DFT results

When a missing Si atom near the SiO2/4H-SiC(11-20) interface (at a depth of 3.8 Å in the 4H-SiC from interface 1, site bound to 4 C) is calculated with HSE06 hybrid DFT (remark: one site in one model; this method missed its lab check), the C-13 isotropic hyperfine constant (A_iso) on the maximum-spin atom, charge state -3 is 129.1 MHz.